an independent-particle absorption spectrum (r²SCAN+rVV10, shifted to HSE06's gap) gives Ge3 Li2 N4 O1 (Cm, monoclinic) a Δn at 589 nm of 0.035, a refractive index at 589 nm of 2.12 and a computed blueshift of the optical absorption onset from the electronic band gap of 0.28 eV.
an independent-particle absorption spectrum (r²SCAN+rVV10, shifted to HSE06's gap) gives AuSiP (R3m) a Δn at 589 nm of 0.052, a refractive index at 589 nm of 3.95 and a computed blueshift of the optical absorption onset from the electronic band gap of 0.20 eV.
an independent-particle absorption spectrum (r²SCAN+rVV10, shifted to HSE06's gap) predicts that I2 Li4 O6 Te2 (P21/c, monoclinic) has a Δn at 589 nm of 1.183, a refractive index at 589 nm of 2.46 and a computed blueshift of the optical absorption onset from the electronic band gap of 0.04 eV.
an independent-particle absorption spectrum (r²SCAN+rVV10, shifted to HSE06's gap) predicts that CsTaS3 (P63mc) has a Δn at 589 nm of 0.762, a refractive index at 589 nm of 2.72 and a computed blueshift of the optical absorption onset from the electronic band gap of 0.60 eV.
r²SCAN+rVV10 predicts that the potassium copper tantalum sulfide KCu2TaS4 (P2, monoclinic) (gap: own, wavelength: 589, thickness: 500) has a Δn at 589 nm of 0.341.
an independent-particle absorption spectrum (r²SCAN, shifted to HSE06's gap) predicts that LiCa3NbN4 (I41/a) has a Δn at 589 nm of 0.100, a refractive index at 589 nm of 2.37 and a computed blueshift of the optical absorption onset from the electronic band gap of 0.31 eV.
an independent-particle absorption spectrum (r²SCAN+rVV10, shifted to HSE06's gap) predicts that β-AgI (P63mc, hexagonal) has a Δn at 589 nm of 0.010, a refractive index at 589 nm of 2.26 and a computed blueshift of the optical absorption onset from the electronic band gap of 0.04 eV. As measured, it has a size of the birefringence of 0.01 (iodyrite, single crystal, at 589 nm) and a refractive index of 2.21 (iodargyrite, at 589 nm).
an independent-particle absorption spectrum (r²SCAN, shifted to HSE06's gap) gives Cd1 Se3 Si1 (I-42d, tetragonal) a Δn at 589 nm of 0.060, a refractive index at 589 nm of 2.61 and a computed blueshift of the optical absorption onset from the electronic band gap of 0.24 eV.